At the optB88-vdW level, a neutral Ni vacancy in Ti2Ir9Ni (P4/mmm) (48-atom cell) shows an electronic DOS in a window of about ±0.4 eV centered on the Fermi energy of 0.929 states/eV per atom.